Simulation summary

According to DFT (r2SCAN), Pd$_{2}$Tl (Pnma, No. 62) has a real part of the dielectric constant at a wavelength of 633 nm of -8.0 and an imaginary part of the relative permittivity at 633 nm of 17.
At the DFT (r2SCAN) level, ZrTaC (Pmmn) shows a real part of the dielectric constant at a wavelength of 633 nm of 2.8 and an imaginary part of the relative permittivity at 633 nm of 23.
According to DFT (r2SCAN), SrPd$_{5}$Ag$_{7}$ (Imm2, No. 44) has a real part of the dielectric constant at a wavelength of 633 nm of -5.7 and an imaginary part of the relative permittivity at 633 nm of 13.
According to r2SCAN+rVV10, Sn$_{5}$PTe$_{4}$ (Imm2, No. 44) has a real part of the dielectric constant at a wavelength of 633 nm of -12 and an imaginary part of the relative permittivity at 633 nm of 48.
According to DFT (r2SCAN), Sr$_{2}$Mg$_{4}$InGe$_{3}$ (P-4m2, No. 115) has a real part of the dielectric constant at a wavelength of 633 nm of 10 and an imaginary part of the relative permittivity at 633 nm of 12.
According to DFT (r2SCAN), PdCu$_{7}$ (Fm-3m, No. 225) has a real part of the dielectric constant at a wavelength of 633 nm of -13 and an imaginary part of the relative permittivity at 633 nm of 14.
According to DFT (r2SCAN), Fe$_{3}$Ir (P4/mmm, No. 123) has a real part of the dielectric constant at a wavelength of 633 nm of 0.63 and an imaginary part of the relative permittivity at 633 nm of 22.
According to DFT (r2SCAN), L12 TiZn$_{3}$ has a real part of the dielectric constant at a wavelength of 633 nm of -4.3 and an imaginary part of the relative permittivity at 633 nm of 12.
At the DFT (r2SCAN) level, IrPd3Ga4 (R3) shows a real part of the dielectric constant at a wavelength of 633 nm of 4.3 and an imaginary part of the relative permittivity at 633 nm of 17.
According to r2SCAN+rVV10, C$_{12}$H$_{2}$AgCl$_{2}$N$_{4}$ (P2/c, No. 13) has a real part of the dielectric constant at a wavelength of 633 nm of 2.9 and an imaginary part of the relative permittivity at 633 nm of 0.56.
At the r2SCAN+rVV10 level, AgHg$_{2}$InSe$_{4}$ (I-42m, No. 121) shows a real part of the dielectric constant at a wavelength of 633 nm of 10 and an imaginary part of the relative permittivity at 633 nm of 4.8.
At the DFT (r2SCAN) level, ScAg$_{2}$Ga (P6$_{3}$/mmc, No. 194) shows a real part of the dielectric constant at a wavelength of 633 nm of 3.5 and an imaginary part of the relative permittivity at 633 nm of 19.
According to DFT (r2SCAN), LaMg3In2 (Immm) has a real part of the dielectric constant at a wavelength of 633 nm of -5.2 and an imaginary part of the relative permittivity at 633 nm of 32.
According to r2SCAN+rVV10, AgNbTe$_{2}$ (Cm, No. 8) has a real part of the dielectric constant at a wavelength of 633 nm of 11 and an imaginary part of the relative permittivity at 633 nm of 11.
According to DFT (r2SCAN), Pd$_{7}$CuSb$_{2}$ (I4/mmm, No. 139) has a real part of the dielectric constant at a wavelength of 633 nm of -5.6 and an imaginary part of the relative permittivity at 633 nm of 17.
According to DFT (r2SCAN), LaMg$_{2}$Sn (P4/mmm, No. 123) has a real part of the dielectric constant at a wavelength of 633 nm of -5.6 and an imaginary part of the relative permittivity at 633 nm of 27.
According to DFT (r2SCAN), HfTiMn2 (P4/mmm) has a real part of the dielectric constant at a wavelength of 633 nm of 1.9 and an imaginary part of the relative permittivity at 633 nm of 8.5.
According to DFT (r2SCAN), CuAu$_{5}$ (Amm2, No. 38) has a real part of the dielectric constant at a wavelength of 633 nm of -8.2 and an imaginary part of the relative permittivity at 633 nm of 7.3.
At the DFT (r2SCAN) level, Ca$_{3}$Au$_{2}$Sn (P4/mmm, No. 123) shows a real part of the dielectric constant at a wavelength of 633 nm of -9.3 and an imaginary part of the relative permittivity at 633 nm of 9.1.
At the DFT (r2SCAN) level, BaYPt$_{2}$P$_{2}$ (P-3m1, No. 164) shows a real part of the dielectric constant at a wavelength of 633 nm of -1.7 and an imaginary part of the relative permittivity at 633 nm of 9.4.
According to DFT (r2SCAN), Mg$_{4}$Ag$_{2}$ZnGa$_{2}$ (P-1, No. 2) has a real part of the dielectric constant at a wavelength of 633 nm of -21 and an imaginary part of the relative permittivity at 633 nm of 32.
According to DFT (r2SCAN), Mg$_{3}$Cu$_{8}$Ga (R3m, No. 160) has a real part of the dielectric constant at a wavelength of 633 nm of -13 and an imaginary part of the relative permittivity at 633 nm of 17.
According to DFT (r2SCAN), Y$_{2}$Au$_{3}$Zn$_{4}$Ga (P-4m2, No. 115) has a real part of the dielectric constant at a wavelength of 633 nm of -11 and an imaginary part of the relative permittivity at 633 nm of 9.6.
At the DFT (r2SCAN) level, Sc$_{2}$AuS (Cmcm, No. 63) shows a real part of the dielectric constant at a wavelength of 633 nm of -2.7 and an imaginary part of the relative permittivity at 633 nm of 11.